DFT results

At the r2SCAN+rVV10 level, the reaction N-H* + N-SiH2Cl* → (N)2SiH2* + HCl (later ligand exchange; following N-H* + SiH2Cl2 → N-SiH2Cl* + HCl; the grafted Si is bonded to one NH of the surface) on β-Si3N4(0001) substrate with reactive-site densities of 6.0 NH2/nm² and 6.0 NH/nm² (surface cell area 1.50 nm²) (remark: may be largely strain; other bonds change too) shows a change in zero-point energy on reaction to the separated products of -0.14 eV.

At the r2SCAN+rVV10 level, the reaction AsH2* + H* → AsH* + H2(g) (elimination from an adsorbed fragment; the group's H leaves with the other site's H) at the two atoms of one dimer (Ge-AsH2 and Ge-H) on otherwise H-covered Si(001)-2×1 (2.36 nm² cell) (remark: its electronic state is in doubt; the path's product lies well above the lowest) shows a change in zero-point energy on reaction to the separated products of -0.17 eV.

According to r2SCAN+rVV10, the etch step (*Si)SiF3 + HF(g) + HF(g) → *SiH + HF(g) + SiF4(g) (HF breaking the last Si-Si back bond, with a second HF as the proton's relay; once the site has reacted with 2 HF) on Si(110) with a monolayer of H (one on each outermost Si atom) (1.25 nm² supercell) (remark: may include the relief of strain in an etched pit) has a ZPE contribution to the overall reaction energy (reactants and products both separated) of 0.02 eV.

At the r2SCAN+rVV10 level, the reaction OH* + MeSO3H → O3SMe* + H2O (surface group's replacement) on hydroxylated monoclinic-phase HfO2 (-111), OH site density 2.3 per nm² terminal plus 2.3 per nm² bridging (surface cell area 1.31 nm²) shows a ΔE_ZPE of the overall reaction, from separated reactants to separated products of -0.05 eV.

According to r2SCAN+rVV10, the reaction Hf-O + HF → Hf-F + H-O of one molecule with one Hf-O bond in non-crystalline Hf2Si2O5N2 (one site chosen for a low-lying TS, d(Hf–O) = 2.02 Å, ∠Hf–O–Hf = 104°, 6 O on the attacked Hf, 2 Hf on the leaving O) (remark: a learned potential made the glass; other bonds change too; the molecule falls apart with no barrier; the attacked bond doesn't fully break; includes a lasting rearrangement of the glass) has a change in zero-point energy on reaction (from the free molecule and the empty glass) of 0.10 eV.

At the r2SCAN+rVV10 level, the ligand transfer O* + BBr3 → O-BBr2* + Br*, which hands Br to a top Mo atom (originally bonded to 6 O) on MoO3(010) (α phase, bare surface) (surface unit cell of 1.29 nm²) (remark: the slab may be too thin) shows a ZPE correction to the reaction energy (separated reactants → product) of 0.03 eV.

According to r2SCAN+rVV10, the ligand transfer F* + TiCl4 → Cl* + TiFCl3, which hands Cl to a top Ga atom (originally bonded to 3 F and 2 O; already with 1 Cl in place of as many F) on fluorinated beta-Ga2O3(010), 11.6 F/nm² (surface unit cell of 1.37 nm²) (remark: the ligand ends on another atom; the surface is metastable, as it has a lower form) has a zero-point contribution to the reaction energy with reactants and products both at infinite separation of 0.00 eV.

At the r2SCAN+rVV10 level, the etch step *AlCl2 + *Cl → AlCl3(g) (the Al is an adatom, and takes Cl from the terrace) on NiAl(110) with 6.5 Cl per nm² on the terrace (surface unit cell of 0.92 nm²) (remark: another form of the site takes a further ligand with no barrier) shows a zero-point vibrational energy correction to the reaction energy, final state the separated products of -0.01 eV.